Crystal & Space group & Functional & Result & expt. \\
\hline
strontium iridium platinum silicide Sr$_2$IrPtSi$_2$ & P$\bar{4}$m2, #115 & BLYP & elastic constant C33 23.66 GPa; elastic constant C44 25.23 GPa; Poisson's ratio (Hill average) 0.174; longitudinal speed of sound in a polycrystal 3.204 km/s; transverse speed of sound in a polycrystal 2.014 km/s; elastic Debye temperature 225.3 K & - \\
BaPbTeO$_6$ & P312, #149 & DFT-PBEsol & elastic constant C33 87.98 GPa; elastic constant C44 31.46 GPa; Poisson's ratio (Hill average) 0.322; longitudinal speed of sound in a polycrystal 4.454 km/s; transverse speed of sound in a polycrystal 2.284 km/s; elastic Debye temperature 299.0 K & - \\
titanium gold carbide Ti$_2$Au$_2$C & R$\bar{3}$m, #166 & DFT-r2SCAN & elastic constant C33 266.8 GPa; elastic constant C44 58.76 GPa; Poisson's ratio (Hill average) 0.320; longitudinal speed of sound in a polycrystal 4.607 km/s; transverse speed of sound in a polycrystal 2.368 km/s; elastic Debye temperature 322.4 K & - \\
Ti$_4$Mo intermetallic & R$\bar{3}$m, #166 & DFT-PBEsol & elastic constant C33 229.6 GPa; elastic constant C44 35.46 GPa; Poisson's ratio (Hill average) 0.356; longitudinal speed of sound in a polycrystal 5.738 km/s; transverse speed of sound in a polycrystal 2.713 km/s; elastic Debye temperature 359.5 K & Ti0.8Mo0.2 (alloy, bcc (β), Im-3m): Debye temperature 305 K (calorimetric, low-temperature specific heat) \\
cadmium mercury sulfide Cd$_2$HgS$_3$ & P3m1, #156 & DFT-PBEsol & elastic constant C33 94.69 GPa; elastic constant C44 14.70 GPa; Poisson's ratio (Hill average) 0.373; longitudinal speed of sound in a polycrystal 3.820 km/s; transverse speed of sound in a polycrystal 1.719 km/s; elastic Debye temperature 197.3 K & - \\
CaLiGa$_3$ intermetallic & I$\bar{4}$m2, #119 & DFT-r2SCAN & elastic constant C33 102.4 GPa; elastic constant C44 36.62 GPa; Poisson's ratio (Hill average) 0.213; longitudinal speed of sound in a polycrystal 4.826 km/s; transverse speed of sound in a polycrystal 2.916 km/s; elastic Debye temperature 357.3 K & - \\
Ru$_2$CuAl intermetallic & P4/mmm, #123 & DFT-PBEsol & elastic constant C33 306.9 GPa; elastic constant C44 173.4 GPa; Poisson's ratio (Hill average) 0.295; longitudinal speed of sound in a polycrystal 6.322 km/s; transverse speed of sound in a polycrystal 3.406 km/s; elastic Debye temperature 484.4 K & - \\
platinum diselenide & R$\bar{3}$m, #166 & rev-vdW-DF2 & elastic constant C33 33.26 GPa; elastic constant C44 6.44 GPa; Poisson's ratio (Hill average) 0.296 & - \\